First-principles data

crystal & case & functional & remark & quadrupole coupling C_Q of ¹⁷O [MHz] & field-gradient asymmetry η \\
\hline
amorphous InGaZnO4 of low density (4.75 g/cm³) & O atom (bonded to 2 Ga and 1 Zn; 2.22 Å from the defect) at interstitial H (charge -1; as a hydroxyl; nearest metals In at 2.7 Å, In at 2.8 Å, In at 2.8 Å, Ga at 2.8 Å and Ga at 2.9 Å) & r²SCAN & such values missed their lab check; a learned potential made the glass; it may ionize in a larger cell; metals trap two of the electrons, and in HSE06 such forms are almost never as stable as charge +1; includes a lasting rearrangement of the glass & 5.07 & 0.34 \\